When FeScRuO5 (C2/m) is calculated with r2SCAN+U, the largest atomic moment is 3.79 μB, the magnetisation is 0.00 T and the lead of parallel spins over the best other order is -34 meV per magnetic atom.
When LiBe4BN4 (Pmmn) is calculated with HSE06, the calculated band gap is 4.33 eV.
We ran r²SCAN on CoIr (P4/mmm) and found that its density is 16.51 g/cm³, its cohesive energy is 5.86 eV/atom and its states at Fermi level is 0.964 per eV per atom.
We ran r²SCAN on the (103) PbHf₂O₂ surface (I4/mmm) and found that its work function is 3.79 eV.
We ran r²SCAN on In(NO2)3 (R-3) and found that its energy of formation is -0.41 eV/atom.
We ran r2SCAN+rVV10 on Mn₂Zn₃Sb₄ (P3̄m1) and found that its energy of formation is 0.05 eV/atom.
We ran r²SCAN on ZnTaN₂ (Fd3̄m) and found that its energy of formation is -0.60 eV/atom.
When Hf₃O₄ (P1̄) is calculated with r²SCAN, the volume is 13.2 Å³/atom.
When WZn3As4 (P-1) is calculated with r2SCAN+rVV10, the energy of formation is -0.07 eV/atom.
We ran r²SCAN on Y₂ReFe₃ (R3̄m) and found that its net moment is 0.00 μB/atom.
When ZnCoO₂ (P3m1) is calculated with r2SCAN+U, the largest atomic moment is 2.46 μB and the lead of parallel spins over the best other order is -51 meV per magnetic atom.
We ran r²SCAN on ZnHfF6 (I4/m) (no spin) and found that its energy of formation is -3.35 eV/atom.
We ran r²SCAN on K2PtCl6-type potassium hexahydridosilicate and found that its shear modulus is 13 GPa and its Young's modulus is 32 GPa.
When CrV₂O₆ (P2₁) is calculated with r2SCAN+U, the bulk modulus is 176 GPa.
When the (210) NbMnAs surface (Pnma) is calculated with r²SCAN, the surface energy is 1.34 J/m2.
When AuScTe₃ (P2/m) is calculated with a learned potential, on a structure that the potential relaxed and DFT didn't, the volume by a learned potential, on a structure that it relaxed and DFT didn't is 29.66 Å³ per atom, the formation energy by a learned potential, on a structure that it relaxed and DFT didn't is -0.596 eV per atom and the energy above rivals by a learned potential, on a structure that it relaxed and DFT didn't is 128 meV per atom.